With rev-vdW-DF2//r²SCAN+rVV10, we obtain for the reaction Ru(EtCp)2 → C14H17Ru* + H* (by C-H scission; Ru(EtCp)2 = bis(ethylcyclopentadienyl)ruthenium) on amorphous MoO$_3$ with an OH density of 4.1 nm⁻², as a model of native Mo oxide (1.46 nm² surface unit cell) (remark: r2SCAN+rVV10 missed its lab check on barriers; a lower path may exist; an electron probably moves on adsorption; its electronic state is in doubt; one patch of a glass that a learned potential made; the adsorbed molecule is an ion) an activation energy from the adsorbed state of 1.44 eV.
With r²SCAN+rVV10, we obtain for the Ru/o-Hf$_{0.5}$Zr$_{0.5}$O$_2$/Ru stack in short circuit ((111)-oriented Pca2_1 film, (0001)-oriented metal) (6 cation planes thick, ordered alloy, hcp Ru strained to fit the film, abrupt single-domain model, polarization counted from cubic fluorite, with Ta in place of all the outermost cations and 1/2 O added for each outermost cation at its top interface, polarized toward the top interface) (remark: not checked against measurements; the film became distorted at an interface) a zero-field surface-normal polarization of the local structure at mid-thickness (cubic fluorite taken as P = 0) of 25.3 μC cm⁻², an electric displacement at the centre of the film of 23.9 μC cm⁻², a mid-film ε$_⊥$ (vs. bulk clamped to the film's in-plane lattice) of 0.3 % and a bulk value of the average out-of-plane cation–anion polar shift of 0.17 angstrom.
With r²SCAN, we obtain for Al solute at the fcc Ir Σ3 (111)[1$\bar{1}$0] STGB (coherent twin) (1.3 at/nm² of solute) (remark: this method missed its lab check) a segregation energy at the most favorable segregation site, referenced to the lowest-energy bulk Ir site (negative means segregation is favorable) of -0.15 eV.
With r²SCAN+rVV10, we obtain for tBuCOOH adsorbed on Mo(110), with half a layer of O in threefold hollows (2×1) (coverage 0.89 per nm², intact) (remark: not checked against measurements) an energy of adsorption, negative when adsorption is favorable of -1.63 eV.